Computed values

Crystal  Space group  Functional  Result
CdWSbO6  P42nm  r2SCAN+U  distance between the nearest tungsten and oxygen atoms 1.92 Å; distance between the nearest antimony and oxygen atoms 1.95 Å; distance between the nearest cadmium and oxygen atoms 2.17 Å
tetragonal TiCdAg2S4  I-42m  r2SCAN meta-GGA  energy offset between the first and second valence bands 0.44 eV